Simulation summary

When MgZn2S3 [No. 36] is calculated with the study of doping limits (r2SCAN, against HSE06's band edges), the n-type doping limit below the CBM is 0.29 eV, the p-type doping limit above the VBM is -0.03 eV and the larger of the doping-limit offsets EC − E_lim(n) and E_lim(p) − EV is 0.29 eV.
We ran r2SCAN+rVV10 on Rb4Au6Se3S2 [No. 157] and found that its bulk modulus is 18 GPa.
When ordered InAs0.75P0.25 [No. 25] is calculated with DD-r2SCANH with spin-orbit coupling, the computed band gap is 0.61 eV.
We ran r2SCAN meta-GGA on MgSn2O5 [No. 63] and found that its elongation of the equilibrium morphology is 1.05, its equilibrium crystal shape (ECS) flatness is 1.44, its relative area of the most exposed facet family in the Wulff construction is 52 %, its mean surface energy of the equilibrium morphology is 1.09 J/m², its formation energy of a 5 nm nanoparticle is -1.971 eV/atom and its equilibrium morphology sphericity is 0.87.
We ran r2SCAN+rVV10 on AgOF [No. 71] and found that its V/N is 13.0 Å³ per atom.
We ran r2SCAN meta-GGA on ScC (scandium monocarbide) [No. 62] and found that its ΔEf is -0.59 eV/atom.
We ran DD-RSH-CAM with spin-orbit coupling on MgZn3Se4 [I-42m] and found that its computed band gap is 3.24 eV.
When Ge7TaTe16 [I-4] is calculated with r2SCAN+rVV10, the modulus of rigidity is 10 GPa and the Young's modulus of elasticity is 26 GPa.